Simulation summary

DFT (r2SCAN) run on rhombohedral Ca3Mg7Al2 [R-3m, No. 166] finished: ħω_p = 3.69 eV, rms Fermi velocity ⟨v_F²⟩^(1/2) = 5.14 ×10⁵ m/s, λ × ρ_0 = 20.0 ×10⁻¹⁶ Ω m², ω_p,min = 3.28 eV, maximum plasma frequency = 3.87 eV, ρ_0λ along the best axis = 18.7 ×10⁻¹⁶ Ω m²
DFT (r2SCAN) run on tetragonal MnPt2Au [P4/mmm, No. 123] finished: ħω_p = 5.36 eV, rms Fermi velocity ⟨v_F²⟩^(1/2) = 6.58 ×10⁵ m/s, λ × ρ_0 = 12.9 ×10⁻¹⁶ Ω m², ω_p,min = 5.14 eV, maximum plasma frequency = 5.46 eV, ρ_0λ along the best axis = 12.0 ×10⁻¹⁶ Ω m²
DFT (r2SCAN) run on orthorhombic Sc5TiAu6 [Immm, No. 71] finished: ħω_p = 4.49 eV, rms Fermi velocity ⟨v_F²⟩^(1/2) = 4.61 ×10⁵ m/s, λ × ρ_0 = 12.3 ×10⁻¹⁶ Ω m², ω_p,min = 4.31 eV, maximum plasma frequency = 4.67 eV, ρ_0λ along the best axis = 11.4 ×10⁻¹⁶ Ω m²
DFT (r2SCAN) run on tetragonal Ti2NbAs2 [P4/mbm, No. 127] finished: ħω_p = 3.58 eV, rms Fermi velocity ⟨v_F²⟩^(1/2) = 3.71 ×10⁵ m/s, λ × ρ_0 = 15.7 ×10⁻¹⁶ Ω m², ω_p,min = 2.82 eV, maximum plasma frequency = 3.91 eV, ρ_0λ along the best axis = 14.0 ×10⁻¹⁶ Ω m²